Computed values

Q: What does r²SCAN+rVV10 give for a freestanding (011)-oriented Hf0.5Zr0.5O2 thin film 8 cation layers thick, cut from the ferroelectric orthorhombic Pca2_1 phase (polar axis c, Hf and Zr in alternate planes, with 1 × (O replaced by N on the positive face and H⁺ added on the negative face) per 37 Å² cell) (remark: not checked against measurements)?
A: The mean metal–ligand bond distance ⟨d⟩ in metal layer 1 numbered from the positive polar face is 2.082 Å, the mean metal–ligand bond distance ⟨d⟩ in metal layer 2 numbered from the positive polar face is 2.158 Å, the mean metal–ligand bond distance ⟨d⟩ in metal layer 3 numbered from the positive polar face is 2.147 Å, the mean metal–ligand bond distance ⟨d⟩ in metal layer 4 numbered from the positive polar face is 2.138 Å, the mean metal–ligand bond distance ⟨d⟩ in metal layer 5 numbered from the positive polar face is 2.139 Å and the mean metal–ligand bond distance ⟨d⟩ in metal layer 6 numbered from the positive polar face is 2.137 Å.

Q: What does r²SCAN+rVV10 give for a freestanding ZrO2 membrane with (111) faces and 5 cation layers, derived from the centrosymmetric Pbcn polymorph (indices for (a, b, c) = (5.0, 5.6, 5.2) Å, 2 H2O(ads) per 48 Å² on each side) (remark: not checked against measurements; the Pbcn crystal isn't quite a minimum; it may have no barrier to the lower form; only metastable)?
A: The average nearest-neighbour bond length in cation plane 1 counted inwards from the surface (mean of upper and lower faces) is 2.089 Å, the average nearest-neighbour bond length in cation plane 2 counted inwards from the surface (mean of upper and lower faces) is 2.096 Å and the average nearest-neighbour bond length in cation plane 3 counted inwards from the surface (mean of upper and lower faces) is 2.095 Å.

Task: estimate the r²SCAN+rVV10 result for a freestanding (100)-oriented HfO2 thin film 6 cation layers thick, cut from the ferroelectric orthorhombic Pca2_1 phase (polar axis along c, in-plane lattice parameters relaxed, areas refer to the as-cut cell, clean surfaces) (remark: not checked against measurements; the film left that phase as it relaxed, and what it became depends on the search).
Answer: average nearest-neighbour bond length in cation plane 1 counted inwards from the surface (mean of upper and lower faces) 2.063 Å, average nearest-neighbour bond length in cation plane 2 counted inwards from the surface (mean of upper and lower faces) 2.112 Å and average nearest-neighbour bond length in cation plane 3 counted inwards from the surface (mean of upper and lower faces) 2.125 Å